## monoclinic Zr6C2O3N (001) surface (C2/m, no. 12), terminated by 3 O over 3 Zr
r²SCAN results
WF: 5.0 eV

## tetragonal K2SrP4O12 (I-4, no. 82), substitutional N on the O site (N_O), Wyckoff site 8g, x = 0.05, y = 0.8, z = 0.57
r2SCAN with HSE06 band edges results
no-phonon line energy for electron trapping by the defect in charge state 0: 4.78 eV
lattice reorganization energy λ (e⁻ capture, initial q = 0): 1.53 eV
mean phonon energy E_ph for capture of an electron by the 0 charge state: 84 meV
Huang–Rhys factor S (lower bound, electron capture, q = 0): 18.2
classical NMP barrier (e⁻ capture, initial charge state 0): 1.73 eV
emission maximum assuming radiative electron capture by a center of charge 0: 3.25 eV

## orthorhombic Ni5Al3 (001) surface (Cmmm, no. 65), terminated by Ni3Al over Ni2Al2
r²SCAN results
WF: 4.7 eV

## HfO2, K migration by the interstitial mechanism, monoclinic, charge +1
RPA+ on HSE06's orbitals results
remark: this method missed its lab check
energy barrier to migration along [0 1 0]: 2.39 eV

## monoclinic Zr2CoP (P21/m, no. 11), neutral Co vacancy defect (Vac_Co), μ_Co at the Co-rich limit
r²SCAN results
energy of formation with atoms fixed at their unrelaxed positions: 1.26 eV
net magnetic moment change Δμ: 0.1 μB

## orthorhombic CdSbS2Cl (Pnma, no. 62), substitutional N on the S site (N_S), Wyckoff 4c, x = 0.24, y = 0.25, z = 0.33, in the chemical potential limit that most favors the defect
r2SCAN with HSE06 band edges results
remark: further charges may be stable
formation energy ΔE_f with the Fermi level at the center of the bandgap: 2.52 eV

## sulvanite Cu3NbTe4 (P-43m, no. 215), native Te interstitial (Te_i)
HSE results
(+2/+1) CTL above the VBM: 0.09 eV
(+2/+1) CTL below the CBM: 1.43 eV
(+1/0) CTL above the VBM: 0.55 eV
(+1/0) CTL below the CBM: 0.97 eV
(0/−1) CTL above the VBM: 1.41 eV
(0/−1) CTL below the CBM: 0.11 eV

## Sc6WO12 (R-3), interstitial O, in the growth that favours it most
r2SCAN with HSE06 band edges results
charge-state +2 formation energy (E_F at the VB maximum): 1.07 eV
charge-state +1 formation energy (E_F at the VB maximum): 1.60 eV
charge-state 0 formation energy (E_F at the VB maximum): 2.72 eV
charge-state -1 formation energy (E_F at the VB maximum): 5.44 eV
charge-state -2 formation energy (E_F at the VB maximum): 6.69 eV

## orthorhombic Ag2MgGeS4 (110) surface (Pmn21, no. 31), terminated by Mg over S
r²SCAN results
average surface stress (f_xx + f_yy)/2 (positive in tension): -0.2 N/m

## titanite-type CaAlTaO5 (001) surface, terminated by half a plane of CaAlO over O, from the bulk band edges
HSE results
electron affinity: 2.2 eV

## orthorhombic Na2PdO2 (Immm, no. 71), Na antisite on the Pd site (Na_Pd), growth conditions most conducive to defect formation
r2SCAN with HSE06 band edges results
formation energy ΔE_f with the Fermi level at the center of the bandgap: 0.05 eV

## tetragonal Sr2GaO3Br (P4/nmm, no. 129)
r2SCAN+rVV10 results
E_hull: 0.0 meV atom⁻¹
cohesive energy: 5.12 eV/atom
ρ_calc: 5.35 g/cm3

## alpha-manganese telluride (10-10) surface, terminated by Te over 2 Mn
r2SCAN+rVV10 results
average surface stress (f_xx + f_yy)/2 (positive in tension): 0.9 N/m

## monoclinic V2O3(SeO4)2 (C2/c, no. 15), substitutional Si on the vanadium site (Si_V)
HSE results
(+3/+2) CTL above the VBM: 0.48 eV
(+3/+2) CTL below the CBM: 3.25 eV
(+2/+1) CTL above the VBM: 1.77 eV
(+2/+1) CTL below the CBM: 1.96 eV
(+1/0) CTL above the VBM: 1.91 eV
(+1/0) CTL below the CBM: 1.83 eV

## monoclinic Sr2LaSbO6 (001) surface (P21/c, no. 14), terminated by O over 2 Sr, O, 2 O, LaSb, 2 O, O, 2 Sr, O and O, from the bulk band edges
HSE results
ionization potential (IP): 5.2 eV

## triclinic ordered CaZr0.5Ti0.5SiO5 (P-1, no. 2), substitutional Li on the Ca site (Li_Ca), growth conditions most conducive to defect formation
r2SCAN with HSE06 band edges results
remark: further charges may be stable
charge-state +2 formation energy (E_F at the VB maximum): 0.53 eV
charge-state +1 formation energy (E_F at the VB maximum): 1.29 eV
charge-state 0 formation energy (E_F at the VB maximum): 2.25 eV
charge-state -1 formation energy (E_F at the VB maximum): 3.36 eV